{"formula": "BaTiO₃(001) slab", "sg": "P2₁/m", "case": "12.6 Å film", "xc": "r2SCAN+rVV10+SOC", "remark": "doubtful: it includes the strain energy of another functional's geometry", "γ_surf [J/m²]": 0.47}
{"formula": "WAu", "sg": "Pm3̄m", "xc": "EAM (force field)", "mixing energy relative to W and Au in the Im3̄m structure [meV/atom]": 669.9}
{"formula": "Mg₄Sc₅Ni", "sg": "P4/mmm", "xc": "SevenNet-0 (machine-learned potential)", "remark": "doubtful: it relaxed to a cell whose proportions differ from the given one's by over 8%", "cell volume per atom [Å³ per atom]": 21.8}
{"formula": "BaPt₂Ga₂", "case": "thin film exposing the (100) face, about 9 Å thick, with Sn for the outermost Ga", "xc": "DFT (r2SCAN)", "E_vac − E_F [eV]": 3.41}
{"formula": "K₃TaSeTe₃", "sg": "R3m", "case": "antimony at the tellurium position, 1 in 12", "xc": "DFT (r2SCAN)", "energy of substitution [eV]": 2.20}
{"formula": "Mo₃CrC₄(100) slab", "sg": "Imm2", "case": "5.7 Å film", "xc": "HLE17", "E_vac − E_F [eV]": 4.73}
{"formula": "Co2Ni3Al2", "sg": "C2/m", "case": "(100) surface, 11.2 Å film", "xc": "PBEsol+DMFT", "largest persistent d-electron local moment in the paramagnet [Bohr magnetons]": 1.292, "max. d-shell μ_inst [Bohr magnetons]": 1.698, "quasiparticle mass enhancement factor m*/m_b": 3.007}
{"formula": "CaTi₂O₄", "sg": "Cmcm", "case": "copper at the calcium position, 1 in 6", "xc": "HISS", "average DOS within approximately ±0.4 eV of the Fermi level [states/eV per atom]": 0.117}
{"formula": "InGa3BP5", "sg": "R3m", "case": "(11-20) surface, 5.7 Å film", "xc": "hybrid DFT (HSE06)", "remark": "doubtful: the cells may differ in a second way, such as a distortion that only some of them made, so their differences needn't come from the stated change", "calculated bandgap energy [eV]": 0.77}
{"formula": "Ca₃CuIn₃Si₂(101̄0) slab", "sg": "P6̄2m", "case": "6.2 Å film", "xc": "DFT (LDA)", "E_vac − E_F [eV]": 3.60}
{"formula": "CaMg₄Au₂(001) slab", "sg": "P4₂/mnm", "case": "4.4 Å film", "xc": "vdW-DF-cx", "remark": "doubtful", "E_vac − E_F [eV]": 2.96}
{"formula": "Hf₃Ta₄C₇", "sg": "P1̄", "case": "tungsten at the hafnium position (site 2 of 2), 1 in 6", "xc": "OFR2", "remark": "doubtful: it includes the strain energy of another functional's geometry", "energy of substitution [eV]": 2.82}